Calculated properties

free-standing (100) film of 8 cation layers cut from body-centred tetragonal (P42/mnm) GaN, Miller indices referred to a 5.5 × 5.5 × 3.2 Å cell, clean surface
functional: r²SCAN+rVV10
remark: not checked against measurements
surface stress σs parallel to the 3.19 Å side of the cell (+ tensile, − compressive): -1.37 N/m
surface stress perpendicular to the 3.19 Å cell edge (tensile positive): -1.42 N/m
absolute shear surface stress along the 3.19 Å lattice vector: 0.00 N/m